First-principles data

bare NiSi(010), in the setting Pnma, whose b is the shortest axis, surface Ni atom (bonded to H and 4 Si, and to Si of the adsorbate; 0.1 Å above the adsorbate-free surface's top heavy atom) beside reacted SiH3 (split into SiH2 (on Ni and Si) and H (on Si)), coverage 0.89 per nm² by r²SCAN ΔSCF on r²SCAN+rVV10 geometries (remark: its lab check passed, but had no case like this; the thin slab distorts; the surface is metastable, as it has a lower form; its calibration, in a metal, may not carry over; other products may be lower) -> Ni 2p3/2 XPS peak position on a Fermi-referenced binding-energy scale calibrated with one measured line 853.03 eV